Calculated properties

We ran r2SCAN on Ba₄AuO in P2₁/m and found that its shear modulus is 6.8 GPa, its elastic modulus is 17.8 GPa, its transverse contraction ratio is 0.30, its theoretical density is 4.47 g/cc, its bulk modulus −V(∂P/∂V) is 14.6 GPa and its universal elastic anisotropy (A_U) is 2.0.
We ran r2SCAN+rVV10 on chalcopyrite GaSb₀.₅As₀.₅ and found that its shear modulus is 40.6 GPa, its elastic modulus is 101 GPa, its transverse contraction ratio is 0.24, its theoretical density is 5.51 g/cc, its bulk modulus −V(∂P/∂V) is 64.3 GPa and its universal elastic anisotropy (A_U) is 0.44.
When Al₂P₄S₁₃ in P-1 is calculated with r2SCAN+rVV10, the shear modulus is 10.5 GPa, the elastic modulus is 26.3 GPa, the transverse contraction ratio is 0.26, the theoretical density is 2.24 g/cc, the bulk modulus −V(∂P/∂V) is 15.4 GPa and the universal elastic anisotropy (A_U) is 8.0.
When ordered Hf₁.₅Zr₂.₅N in Ibam is calculated with r2SCAN, the shear modulus is 49.5 GPa, the elastic modulus is 132 GPa, the transverse contraction ratio is 0.33, the theoretical density is 9.02 g/cc, the bulk modulus −V(∂P/∂V) is 129 GPa and the universal elastic anisotropy (A_U) is 2.3.
When Cu₃Cr₈GeS₁₆ in R3m is calculated with r2SCAN, the shear modulus is 39.7 GPa, the elastic modulus is 104 GPa, the transverse contraction ratio is 0.32, the theoretical density is 4.07 g/cc, the bulk modulus −V(∂P/∂V) is 94.8 GPa and the universal elastic anisotropy (A_U) is 0.13.
We ran r2SCAN on Mg₄Au₂Sn in R-3m and found that its shear modulus is 17.6 GPa, its elastic modulus is 48.0 GPa, its transverse contraction ratio is 0.36, its theoretical density is 6.93 g/cc, its bulk modulus −V(∂P/∂V) is 57.6 GPa and its universal elastic anisotropy (A_U) is 3.5.
When Mg2MnPd4Sb in R-3m is calculated with r2SCAN, the shear modulus is 38.0 GPa, the elastic modulus is 103 GPa, the transverse contraction ratio is 0.36, the theoretical density is 8.34 g/cc, the bulk modulus −V(∂P/∂V) is 120 GPa and the universal elastic anisotropy (A_U) is 2.5.
We ran r2SCAN on CuSnF6 in C2/c and found that its shear modulus is 26.1 GPa, its elastic modulus is 64.8 GPa, its transverse contraction ratio is 0.24, its theoretical density is 4.81 g/cc, its bulk modulus −V(∂P/∂V) is 38.2 GPa and its universal elastic anisotropy (A_U) is 0.71.
We ran r2SCAN on BaLa₃Ru in Pmmm and found that its shear modulus is 11.6 GPa, its elastic modulus is 29.3 GPa, its transverse contraction ratio is 0.26, its theoretical density is 5.39 g/cc, its bulk modulus −V(∂P/∂V) is 19.2 GPa and its universal elastic anisotropy (A_U) is 0.62.
We ran r2SCAN+rVV10 on C₁₅H₂₂O₃ in P1 and found that its shear modulus is 6.4 GPa, its elastic modulus is 16.2 GPa, its transverse contraction ratio is 0.28, its theoretical density is 1.27 g/cc, its bulk modulus −V(∂P/∂V) is 11.8 GPa and its universal elastic anisotropy (A_U) is 1.2.
We ran r2SCAN on Sr₂Ca₂Zn₃Si₅ in P-6m2 and found that its shear modulus is 41.9 GPa, its elastic modulus is 101 GPa, its transverse contraction ratio is 0.21, its theoretical density is 3.69 g/cc, its bulk modulus −V(∂P/∂V) is 55.9 GPa and its universal elastic anisotropy (A_U) is 0.13.
We ran r2SCAN on Sr₂AgSn₃ in Cm and found that its shear modulus is 13.4 GPa, its elastic modulus is 36.4 GPa, its transverse contraction ratio is 0.36, its theoretical density is 6.10 g/cc, its bulk modulus −V(∂P/∂V) is 43.4 GPa and its universal elastic anisotropy (A_U) is 4.2.
When Ba₂CuWO₆ in I4/mmm is calculated with r2SCAN, the shear modulus is 64.3 GPa, the elastic modulus is 165 GPa, the transverse contraction ratio is 0.29, the theoretical density is 7.61 g/cc, the bulk modulus −V(∂P/∂V) is 119 GPa and the universal elastic anisotropy (A_U) is 0.62.
When Ta₃C₂P in P6₃/mmc is calculated with r2SCAN, the shear modulus is 180 GPa, the elastic modulus is 446 GPa, the transverse contraction ratio is 0.24, the theoretical density is 13.2 g/cc, the bulk modulus −V(∂P/∂V) is 286 GPa and the universal elastic anisotropy (A_U) is 0.30.
We ran r2SCAN on ordered Mg₀.₅Cd₀.₅O in R3m and found that its shear modulus is 29.9 GPa, its elastic modulus is 82.4 GPa, its transverse contraction ratio is 0.38, its theoretical density is 5.02 g/cc, its bulk modulus −V(∂P/∂V) is 110 GPa and its universal elastic anisotropy (A_U) is 2.6.
When YIrIn in P-62m is calculated with r2SCAN, the shear modulus is 38.7 GPa, the elastic modulus is 105 GPa, the transverse contraction ratio is 0.35, the theoretical density is 10.3 g/cc, the bulk modulus −V(∂P/∂V) is 119 GPa and the universal elastic anisotropy (A_U) is 0.26.
We ran r2SCAN on Nb₅Ge₂Sb in I4/mcm and found that its shear modulus is 96.0 GPa, its elastic modulus is 245 GPa, its transverse contraction ratio is 0.28, its theoretical density is 8.63 g/cc, its bulk modulus −V(∂P/∂V) is 183 GPa and its universal elastic anisotropy (A_U) is 0.05.
We ran r2SCAN on La₂RuIr₃Ga₄ in P-4m2 and found that its shear modulus is 33.1 GPa, its elastic modulus is 92.0 GPa, its transverse contraction ratio is 0.39, its theoretical density is 10.8 g/cc, its bulk modulus −V(∂P/∂V) is 137 GPa and its universal elastic anisotropy (A_U) is 0.30.
We ran r2SCAN+rVV10 on C₁₃H₂₂O in P2₁ and found that its shear modulus is 3.9 GPa, its elastic modulus is 10.3 GPa, its transverse contraction ratio is 0.31, its theoretical density is 1.17 g/cc, its bulk modulus −V(∂P/∂V) is 9.3 GPa and its universal elastic anisotropy (A_U) is 1.2.
When V₃Co₅ in Cmmm is calculated with r2SCAN, the shear modulus is 91.5 GPa, the elastic modulus is 240 GPa, the transverse contraction ratio is 0.31, the theoretical density is 8.10 g/cc, the bulk modulus −V(∂P/∂V) is 210 GPa and the universal elastic anisotropy (A_U) is 0.73.
We ran r2SCAN on LaYV₂O₈ in I-4m2 and found that its shear modulus is 42.5 GPa, its elastic modulus is 115 GPa, its transverse contraction ratio is 0.35, its theoretical density is 4.44 g/cc, its bulk modulus −V(∂P/∂V) is 122 GPa and its universal elastic anisotropy (A_U) is 4.1.
We ran r2SCAN on MnPdPtIn in I-4m2 and found that its shear modulus is 28.8 GPa, its elastic modulus is 81.4 GPa, its transverse contraction ratio is 0.41, its theoretical density is 12 g/cc, its bulk modulus −V(∂P/∂V) is 153 GPa and its universal elastic anisotropy (A_U) is 25.
When NiFe(PO4)2 in R3 is calculated with r2SCAN+U, the shear modulus is 47.8 GPa, the elastic modulus is 124 GPa, the transverse contraction ratio is 0.30, the theoretical density is 3.56 g/cc, the bulk modulus −V(∂P/∂V) is 103 GPa and the universal elastic anisotropy (A_U) is 0.12.
When NiCu₂ in P-3m1 is calculated with r2SCAN, the shear modulus is 73.4 GPa, the elastic modulus is 194 GPa, the transverse contraction ratio is 0.32, the theoretical density is 9.31 g/cc, the bulk modulus −V(∂P/∂V) is 184 GPa and the universal elastic anisotropy (A_U) is 1.5.